Task: estimate the r²SCAN result for S on O's site in HfZrO4 [Pc] (on the O site with 2 Hf + 1 Zr neighbours at a mean 2.11 Å, net spin 1 μB at charge +3 and 0 μB at charge +2, in a metastable form at charge +3) (remark: one charge is never the lowest (negative U); one charge would lose its carrier to a band; such values missed their lab check).
Answer: ħω_eff, charge state q = +3, along the +3/+2 configuration coordinate 23 meV, relaxation energy in charge state +2, from the equilibrium geometry of charge state +3 1.00 eV, electron–phonon coupling strength (Huang–Rhys factor) in charge state +2, from the geometry of charge state +3 28, ħω_eff, charge state q = +2, along the +3/+2 configuration coordinate 29 meV and emission bandwidth at 0 K for electron capture by a center of charge +3 0.54 eV

Task: estimate the r²SCAN result for the point defect V<sub>Zn</sub> in zinc-blende ZnS [F-43m, no. 216] (net spin 0 μB at charge 0 and 1 μB at charge -1) (remark: the spin is unsure; one charge is never the lowest (negative U); one vibration describes it poorly; less sure for a partly filled level; such values missed their lab check).
Answer: ħω_eff, charge state q = 0, along the 0/-1 configuration coordinate 38 meV, electron–phonon coupling strength (Huang–Rhys factor) in charge state -1, from the geometry of charge state 0 83 and ħω_eff, charge state q = -1, along the 0/-1 configuration coordinate 32 meV

Q: What does r²SCAN give for Zr on Ga's site next to a vacancy of O in β-Ga2O3 [C2/m] (on the Ga site with 6 O neighbours at a mean 2.00 Å and the O site with 3 Ga neighbours at a mean 1.87 Å, net spin 1 μB at charge +2 and 0 μB at charge +1, in a metastable form at charge +2) (remark: one charge is never the lowest (negative U); the pair isn't bound at some charges; such values missed their lab check)?
A: The ħω_eff, charge state q = +2, along the +2/+1 configuration coordinate is 22 meV, the relaxation energy in charge state +1, from the equilibrium geometry of charge state +2 is 1.34 eV, the electron–phonon coupling strength (Huang–Rhys factor) in charge state +1, from the geometry of charge state +2 is 40, the ħω_eff, charge state q = +1, along the +2/+1 configuration coordinate is 29 meV and the emission bandwidth at 0 K for electron capture by a center of charge +2 is 0.52 eV.

Q: What does HSE give for the point defect Ni<sub>Y</sub> in bixbyite yttria (on the Y site with 6 O neighbours at a mean 2.28 Å, net spin 1 μB at charge +2 and 0 μB at charge +1, in a metastable form at charge +2) (remark: the same atoms are lower as another defect; such values missed their lab check)?
A: The ħω_eff, charge state q = +2, along the +2/+1 configuration coordinate is 30 meV, the relaxation energy in charge state +1, from the equilibrium geometry of charge state +2 is 1.38 eV, the electron–phonon coupling strength (Huang–Rhys factor) in charge state +1, from the geometry of charge state +2 is 37, the ħω_eff, charge state q = +1, along the +2/+1 configuration coordinate is 33 meV and the emission bandwidth at 0 K for electron capture by a center of charge +2 is 0.60 eV.